When an O atom (bonded to 4 Ga; to 3 Ga without the defect; 2.56 Å from the defect) at interstitial H (charge -1; as a hydroxyl; nearest metals Ga at 2.5 Å, Ga at 2.5 Å, Zn at 2.9 Å, Ga at 3.0 Å and Ga at 3.2 Å) in gallium zinc oxide (amorphous, 2 Ga per 1 Zn) is calculated with r²SCAN (remark: such values missed their lab check; a learned potential made the glass; metals trap two of the electrons, and in HSE06 such forms are almost never as stable as charge +1; includes a lasting rearrangement of the glass), the oxygen-17 quadrupolar coupling C_Q is -2.47 MHz and the ηQ is 0.46. We ran LAK on r²SCAN geometries on an O atom (bonded to 1 In and 3 Zn; 2.95 Å from the defect) at an O vacancy holding one H (charge -1; as H on metal; the missing O was bonded to 4 Zn; nearest metals Zn at 1.8 Å, Zn at 1.9 Å, Zn at 2.2 Å, Zn at 2.8 Å and Zn at 3.4 Å) in indium zinc oxide (amorphous, 1 In per 5 Zn) (remark: such values missed their lab check; a learned potential made the glass; it may ionize in a larger cell; metals trap two of the electrons, and in HSE06 such forms are almost never as stable as charge +1) and found that its oxygen-17 quadrupolar coupling C_Q is -2.44 MHz. When an O atom (bonded to 2 In, 1 Ga and 1 Zn; 2.48 Å from the defect) at interstitial H (charge +1; as a hydroxyl; nearest metals Zn at 2.2 Å, Zn at 2.5 Å, In at 2.6 Å, In at 2.7 Å and Ga at 2.9 Å) in amorphous oxide with a metal composition of In:Ga:Zn = 5:1:6 is calculated with HSE06 on r²SCAN geometries (remark: such values missed their lab check; a learned potential made the glass), the oxygen-17 quadrupolar coupling C_Q is -3.10 MHz. We ran r²SCAN on an O atom (bonded to 1 Ga and 3 Zn at 1.96 to 2.08 Å) in low-density a-InGaZnO4 model with ρ = 4.75 g·cm⁻³ (melt-quench model no. 4, without defects) (remark: such values missed their lab check; a learned potential made the glass) and found that its oxygen-17 quadrupolar coupling C_Q is 1.61 MHz and its ηQ is 0.72.